formula & symmetry & system & theory & calculated band-gap energy [eV] & expt. \\
\hline
C11H17NO3 & P1, #1 & - & HSE06+D3 & 5.88 & - \\
CuAuInAlTe4 & I-4, #82 & (110) plane strained biaxially by +1.6%, remaining dimensions unchanged & optPBE-vdW & 0.00 & - \\
Ni3Cu7 & C2/m, #12 & +3% isotropic strain within the (010) plane & BEEF-vdW & 0.00 & - \\
Nb3AlN2 & P6_3/mmc, #194 & - & HSEsol & 0.00 & - \\
CaIn2SiO6 & Cc & -1.2% biaxial strain in the (001) plane & HSE06 & 3.86 & - \\
BiSeBr & P21/m & - & HSE06+D3 & 1.84 & BiSeBr (Pnma): optical gap 1.5 eV (light polarised E parallel to c) \\
scheelite-type BaWO4 & I4_1/a, #88 & (100) plane strained biaxially by +2%, remaining dimensions unchanged & HSE06 & 6.33 & - \\
Sc4RhAu2Ga & R-3m & - & WC & 0.00 & - \\
InSb & Cmcm, #63 & at 1 GPa & r2SCAN & 0.00 & InSb (ZnS type, F-43m) at ambient pressure: band gap 0.17 eV (298 K) \\
Lu6TaO12 & R-3, #148 & in the Y6TaO12 lattice & r2SCAN & 0.00 & - \\
Te2O2SeS & Pm, #6 & +2% isotropic strain within the (001) plane & CAM-B3LYP & 4.73 & - \\
TaNiPt & C2/m & +3% biaxial strain in the (001) plane, other dimensions held & PBEsol & 0.00 & - \\
Ba2HfO4 & I4/mmm, #139 & - & GW (G0W0@PBE) & 4.75 & - \\
CsSnF3 & R3c & on the lattice of CsPbF3 & LDA & 3.28 & - \\
Mg3Lu4Ga & P4/mmm, #123 & - & r²SCAN-L & 0.00 & - \\
HfZrTaS6 & R3, #146 & in the HfZrTaSe6 lattice & optB88-vdW & 0.00 & - \\
Ti2Nb3CrN6 & P3m1, #156 & in the Hf2Nb3CrN6 lattice & OFR2 & 0.00 & - \\
SrCoPdO6 & P-31m, #162 & - & BEEF-vdW & 0.00 & - \\
TaCo2Al5 & I4/mmm, #139 & at 3 GPa & HISS+SOC & 0.00 & - \\
Ge2HfCl7F & Cm, #8 & - & r²SCAN+rVV10 & 3.28 & - \\
4H-Ge & P6_3/mmc, #194 & [0001], [11-20] shear strain component = +1.5% & PBEsol0 & 1.04 & - \\
Nb5MoRu4 & P4/mmm & - & PBEsol & 0.00 & - \\
Zn3STe2 & P3m1 & - & M06-SX & 1.31 & - \\
NbMo3Se6Te2 & P3m1, #156 & -0.8% isotropic strain within the (0001) plane & HSE06+D3(BJ) & 0.00 & - \\